r2SCAN+rVV10 gives MgIn2SnAs4 [I-42m] a volumetric mass density of 5.03 g cm⁻³, an energy above the lowest-energy combination of other phases of 0 meV/atom and a cohesive energy per atom of 3.23 eV per atom.